[r²SCAN on HSE06 geometries] 4H-SiC (space group P63mc), B on C's site next to Mg on Si's site, 4H polytype, charge -2, spin 1/2, on the quasi-cubic site of C and the quasi-cubic site of Si, about C3v symmetry, nucleus: Si with 4 C at 1.89 to 1.91 Å, 2.89 Å from the atom with the most spin (remark: the isotropic part lacks core polarization): isotropic HFCC of ²⁹Si = -21.5 MHz, anisotropic ²⁹Si hyperfine constant b (A∥ = a + 2b) = -0.06 MHz
[DD-PBE0 on HSE06 geometries] hafnon (hafnium silicate), Ti_Hf-Si_Hf, charge -1, spin 1/2, about Cs symmetry, nucleus: Si with 5 O at 1.69 to 1.94 Å and 1 Si at 2.55 Å, part of the defect, 3.31 Å from the atom with the most spin (remark: the isotropic part lacks core polarization): isotropic HFCC of ²⁹Si = -3.74 MHz, anisotropic ²⁹Si hyperfine constant b (A∥ = a + 2b) = -0.75 MHz